DFT-LDA gives wurtzite Al0.67Sc0.33N with Y on 8.33% of the cation sites ((0001) film at -3% biaxial strain, one quasi-random Al28Sc16Y4N48 cell) (remark: the same calculation in r2SCAN+rVV10 missed its lab check) an ε∞ (E ⊥ c) of 5.66 and an optical dielectric constant along the c-axis of 5.82. r²SCAN+rVV10 predicts that wurtzite Al0.75Sc0.25N with Be on 12.5% of the cation sites and compensating vacancies on 4.17% of the N sites (zero stress, one Al30Sc12Be6N46 special quasirandom structure (SQS)) (remark: this method missed its lab check) has an ε∞ (E ⊥ c) of 4.84 and an optical dielectric constant along the c-axis of 5.06. DFT (PBEsol) gives wurtzite AlN with Sc on 12.5% of the cation sites (stress-free, one quasi-random Al42Sc6N48 cell) (remark: the same calculation in r2SCAN+rVV10 missed its lab check) an ε∞ (E ⊥ c) of 4.87 and an optical dielectric constant along the c-axis of 5.13. r2SCAN meta-GGA predicts that wurtzite GaN with B on 16.7% of the cation sites ((0001) film at 0% biaxial strain, one quasi-random Ga40B8N48 cell) (remark: the same calculation in r2SCAN+rVV10 missed its lab check) has an ε∞ (E ⊥ c) of 5.34 and an optical dielectric constant along the c-axis of 5.59. r²SCAN+rVV10 predicts that GaN (wurtzite), B content 4.17% of cation sites ((0001) thin film under +2% biaxial strain, one quasirandom Ga46B2N48 supercell) (remark: this method missed its lab check) has an ε∞ (E ⊥ c) of 5.56 and an optical dielectric constant along the c-axis of 5.56. DFT-LDA gives wurtzite GaN:Zr with 12.5% cation-site substitution and 4.17% of cation sites vacant for charge compensation (zero stress, one Ga40Zr6N48 special quasirandom structure (SQS)) (remark: the same calculation in r2SCAN+rVV10 missed its lab check) an ε∞ (E ⊥ c) of 6.07 and an optical dielectric constant along the c-axis of 6.22. DFT-LDA predicts that AlN (wurtzite), Sc content 33.3% of cation sites ((0001) thin film under +3% biaxial strain, one quasirandom Al32Sc16N48 supercell) (remark: the same calculation in r2SCAN+rVV10 missed its lab check) has an ε∞ (E ⊥ c) of 5.46 and an optical dielectric constant along the c-axis of 5.91. r2SCAN meta-GGA predicts that Al0.75Sc0.25N (wurtzite), Ga content 25% of cation sites (zero stress, one Al24Sc12Ga12N48 special quasirandom structure (SQS)) (remark: the same calculation in r2SCAN+rVV10 missed its lab check) has an ε∞ (E ⊥ c) of 5.05 and an optical dielectric constant along the c-axis of 5.24. r²SCAN+rVV10 gives Al0.67Sc0.33N (wurtzite), Y content 16.7% of cation sites ((0001) thin film under 0% biaxial strain, one quasirandom Al24Sc16Y8N48 supercell) (remark: this method missed its lab check) an ε∞ (E ⊥ c) of 5.41 and an optical dielectric constant along the c-axis of 5.60. r2SCAN meta-GGA gives wurtzite AlN with Ca on 12.5% of the cation sites and Hf on 12.5% of the cation sites (stress-free, one quasi-random Al36Ca6Hf6N48 cell) (remark: the same calculation in r2SCAN+rVV10 missed its lab check) an ε∞ (E ⊥ c) of 4.75 and an optical dielectric constant along the c-axis of 4.97. r2SCAN meta-GGA gives AlN (wurtzite), B content 8.33% of cation sites ((0001) thin film under -1% biaxial strain, one quasirandom Al44B4N48 supercell) (remark: the same calculation in r2SCAN+rVV10 missed its lab check) an ε∞ (E ⊥ c) of 4.22 and an optical dielectric constant along the c-axis of 4.44. r2SCAN meta-GGA predicts that wurtzite GaN co-doped with Mg (4.17% of cation sites) and Ta (2.08% of cation sites) (zero stress, one Ga45Mg2TaN48 special quasirandom structure (SQS)) (remark: the same calculation in r2SCAN+rVV10 missed its lab check) has an ε∞ (E ⊥ c) of 5.42 and an optical dielectric constant along the c-axis of 5.60. DFT-LDA gives Al0.75Sc0.25N (wurtzite), La content 16.7% of cation sites ((0001) thin film under +3% biaxial strain, one quasirandom Al28Sc12La8N48 supercell) (remark: the same calculation in r2SCAN+rVV10 missed its lab check) an ε∞ (E ⊥ c) of 6.26 and an optical dielectric constant along the c-axis of 6.47. DFT (PBEsol) gives wurtzite AlN:Hf with 12.5% cation-site substitution and 4.17% of cation sites vacant for charge compensation (zero stress, one Al40Hf6N48 special quasirandom structure (SQS)) (remark: the same calculation in r2SCAN+rVV10 missed its lab check) an ε∞ (E ⊥ c) of 4.98 and an optical dielectric constant along the c-axis of 5.26. DFT-LDA gives Ga0.75Sc0.25N (wurtzite), Al content 33.3% of cation sites (zero stress, one Ga20Al16Sc12N48 special quasirandom structure (SQS)) (remark: the same calculation in r2SCAN+rVV10 missed its lab check) an ε∞ (E ⊥ c) of 5.63 and an optical dielectric constant along the c-axis of 5.84. DFT-LDA predicts that wurtzite GaN carrying Be on the cation sublattice at 4.17% site occupancy and O on the anion sublattice at 4.17% site occupancy (zero stress, one Ga46Be2N46O2 special quasirandom structure (SQS)) (remark: the same calculation in r2SCAN+rVV10 missed its lab check) has an ε∞ (E ⊥ c) of 5.55 and an optical dielectric constant along the c-axis of 5.71. r²SCAN+rVV10 predicts that wurtzite AlN with B on 16.7% of the cation sites (stress-free, one quasi-random Al40B8N48 cell) (remark: this method missed its lab check) has an ε∞ (E ⊥ c) of 4.34 and an optical dielectric constant along the c-axis of 4.52. r²SCAN+rVV10 gives wurtzite AlN with Ca on 8.33% of the cation sites and Hf on 8.33% of the cation sites ((0001) film at +2% biaxial strain, one quasi-random Al40Ca4Hf4N48 cell) (remark: this method missed its lab check) an ε∞ (E ⊥ c) of 4.64 and an optical dielectric constant along the c-axis of 4.86. DFT (PBEsol) gives wurtzite Al0.75Sc0.25N with Hf on 6.25% of the cation sites and compensating vacancies on 2.08% of the cation sites ((0001) film at +1% biaxial strain, one quasi-random Al32Sc12Hf3N48 cell) (remark: the same calculation in r2SCAN+rVV10 missed its lab check) an ε∞ (E ⊥ c) of 5.45 and an optical dielectric constant along the c-axis of 5.87. DFT-LDA gives wurtzite GaN co-doped with Zn (4.17% of cation sites) and Ta (2.08% of cation sites) (zero stress, one Ga45Zn2TaN48 special quasirandom structure (SQS)) (remark: the same calculation in r2SCAN+rVV10 missed its lab check) an ε∞ (E ⊥ c) of 5.80 and an optical dielectric constant along the c-axis of 6.02. DFT (PBEsol) gives wurtzite Al0.75Sc0.25N with Si on 6.25% of the cation sites and compensating vacancies on 2.08% of the cation sites (stress-free, one quasi-random Al32Sc12Si3N48 cell) (remark: the same calculation in r2SCAN+rVV10 missed its lab check) an ε∞ (E ⊥ c) of 5.21 and an optical dielectric constant along the c-axis of 5.49. DFT-LDA gives wurtzite Al0.75Sc0.25N with Be on 6.25% of the cation sites and compensating vacancies on 2.08% of the N sites (zero stress, one Al33Sc12Be3N47 special quasirandom structure (SQS)) (remark: the same calculation in r2SCAN+rVV10 missed its lab check) an ε∞ (E ⊥ c) of 5.17 and an optical dielectric constant along the c-axis of 5.48. r²SCAN+rVV10 predicts that wurtzite Al0.67Sc0.33N with La on 16.7% of the cation sites ((0001) film at 0% biaxial strain, one quasi-random Al24Sc16La8N48 cell) (remark: this method missed its lab check) has an ε∞ (E ⊥ c) of 5.84 and an optical dielectric constant along the c-axis of 5.95. r2SCAN meta-GGA gives wurtzite AlN with Be on 2.08% of the cation sites and O on 2.08% of the anion sites (stress-free, one quasi-random Al47BeN47O cell) (remark: the same calculation in r2SCAN+rVV10 missed its lab check) an ε∞ (E ⊥ c) of 4.15 and an optical dielectric constant along the c-axis of 4.33.